Simulation summary

bare W(110), isopropoxodimethylaluminium adsorbed on a full inhibitor layer of butanethiol (bound by BuSH → C4H9S* + ½ H2; 6.1 per nm²), less one molecule per cell,, 1.48 nm² cell | r2SCAN+rVV10 (remark: the reference layer relaxed to a lower form) | shortest distance from the molecule's Al to an inhibitor's H 2.56 Å | height of the precursor's Al above the undisturbed layer's top heavy atom 1.8 Å | net Bader charge of the adsorbed molecule 0.01 e